Relaxed structures from a DFT study of the gas-phase reaction HfI4 + cyclo[OSiH2OSiH2OSiH2OSiH2] → Hf(OSiH2OSiH2OSiH2OSiH2I)I3; second reactant: a molecular model of a siloxane ring of four Si, surface modeled: silica

They can include metastable forms and fragments. Learned potentials proposed many of the starting structures.

A free molecule (8 H, 1 Hf, 4 I, 4 O and 4 Si atoms, singlet), relaxed in ωB97X-D3(BJ):
21
pbc="F F F"
Hf 1.519 0.448 -0.394
I 1.457 -0.169 -3.104
I 2.113 3.051 -0.697
I 3.712 -1 0.199
O 0.855 0.689 1.434
Si 0.011 1.808 2.256
H -0.634 1.195 3.439
H 0.858 2.958 2.634
O -1.202 2.356 1.267
Si -1.639 2.064 -0.259
H -3.063 1.665 -0.323
H -1.318 3.171 -1.171
O -0.782 0.712 -0.795
Si -1.222 -0.896 -0.815
H -2.247 -1.123 0.218
H -1.608 -1.338 -2.157
O 0.254 -1.499 -0.314
Si 0.866 -3.059 -0.318
H 1.777 -3.259 -1.45
H 1.409 -3.358 1.013
I -1.116 -4.415 -0.664

A free molecule (8 H, 1 Hf, 4 I, 4 O and 4 Si atoms, singlet), relaxed in ωB97X-D3(BJ):
21
pbc="F F F"
Hf 0.643 -0.729 -1.04
I -0.179 -3.021 0.264
I 1.305 1.932 -1.421
I 2.847 -1.747 -2.172
O -0.706 -0.716 -2.399
Si -1.914 0.262 -2.894
H -1.406 1.281 -3.834
H -3.009 -0.539 -3.477
O -2.513 1.02 -1.556
Si -2.164 1.351 -0.023
H -3.297 0.989 0.853
H -1.745 2.751 0.181
O -0.875 0.374 0.471
Si 0.192 0.588 1.723
H -0.296 -0.066 2.951
H 0.531 2.003 1.917
O 1.46 -0.306 1.111
Si 2.447 -1.341 2.004
H 3.286 -2.088 1.064
H 1.624 -2.15 2.914
I 3.768 0.152 3.363
